Simulation summary

NaCl-type mercury(II) selenide, I4/mmm before relaxation
functional: HSE
density of states within about 0.2 eV of the Fermi energy: 0.432 states/eV per atom
mean magnitude of the group velocity on the Fermi surface: 6.150 10⁵ m/s

orthorhombic Cd1 Ga1 Ru1 (space group No. 63), keeping the MgRuGa lattice
functional: r²SCAN
average nearest-neighbor distance ⟨d$_{NN}$⟩: 2.525 angstrom
mean bond length between the Cd site and its 14 nearest neighbours: 2.917 angstrom

trigonal S3 Sb4 Se2 Te1 (space group No. 156), uniaxial [1$\bar{1}$00] strain of -0.75%
functional: r2SCAN+D3(BJ)
volume: 26.7 Å^3/atom

monoclinic Re1 S2 Te2 W1 (space group No. 8), at a pressure of 2 GPa
functional: r2SCAN+D3(BJ)
calculated energy gap: 0.00 eV

Fe5CoRh2 (space group I4/mmm), -2.25% biaxial strain in the (001) plane
functional: HSE
calculated energy gap: 0.00 eV

rhombohedral Al1 Co4 Ge1 Mn2 (space group No. 166)
functional: GGA-PBEsol
bulk modulus: 221 GPa

CoNiCuAl2 (space group P3m1)
functional: EAM (force field)
volume: 14.9 Å^3/atom

tetragonal Mn1 Rh1 Zr2 (space group No. 123), P4/mmm ordered phase, 67% dissimilar pairs
functional: GGA-PBEsol
volume: 16.4 Å^3/atom

tetragonal Co1 Cu1 Ni2 Pd4 (space group No. 99)
functional: MGGAC
density of states within about 0.2 eV of the Fermi energy: 0.808 states/eV per atom
near-E$_{F}$ spin polarization: -62.69 %
highest spin moment of any atom: 2.177 μ_B

Ti2FePd9 (space group P4/mmm)
functional: r²SCAN
bulk modulus: 192 GPa

cubic Ir7 Zr1 (space group No. 225), uniaxial [110] strain of -1%
functional: PET-OMat-S (machine-learned potential)
strain energy E$_{s}$: 2.217 meV atom⁻¹
tension-positive uniaxial stress: -4.798 GPa

tetragonal Cr1 O6 W1 (space group No. 129), at a pressure of 5 GPa
functional: GGA-PBEsol
remark: doubtful: the cell isn't fully relaxed
calculated energy gap: 0.00 eV

cubic Ag7 Ge1 (space group No. 225), +0.5% (001) biaxial strain
functional: SOGGA
volume: 16.5 Å^3/atom

monoclinic O6 V2 Zr1 (space group No. 8), parallel spins
functional: GGA-PBEsol
net magnetization: 0.22 μB/atom

A15 Nb$_{3}$Ir
functional: r2SCAN+rVV10
density of states within about 0.2 eV of the Fermi energy: 0.589 states/eV per atom

tetragonal Ge1 Li2 Se4 Sn1 (space group No. 121)
functional: GGA-PBEsol
remark: doubtful
effective mass of electrons: 0.29 m_0

Ti4PbC3 (space group P63/mmc)
functional: r²SCAN
density of states within about 0.4 eV of the Fermi energy: 0.331 states/eV per atom

cubic Ag1 Cr2 S4 (space group No. 227), parallel spins
functional: GGA-PBEsol
volume: 17.7 Å^3/atom

hexagonal chromium titanium aluminium carbide (space group No. 194)
functional: DFT-LDA
net magnetization: 0.00 μB/atom

Ag2CdSnSe3Te (space group Cm)
functional: N12
bulk modulus: 45 GPa

monoclinic Ag2 Ca1 Ge1 S3 Se1 (space group No. 4), keeping the SrAg$_{2}$GeS$_{3}$Se lattice
functional: GGA-PBEsol
remark: doubtful: the gap is so narrow that the bands may be inverted
m$_{h}$* (harmonic average over directions): 0.405 m_0

tetragonal Ga2 In2 P1 Sb3 (space group No. 115)
functional: N12
formation energy per atom: -0.10 eV per atom

hexagonal Al3 Ni1 Y3 Zn2 (space group No. 189), uniaxial [0001] strain of +2%
functional: r²SCAN
density of states within about 0.2 eV of the Fermi energy: 0.645 states/eV per atom
tension-positive uniaxial stress: 0.714 GPa

VCrAs2 (space group Pmc21)
functional: r²SCAN
Debye characteristic temperature from elastic data: 495.7 K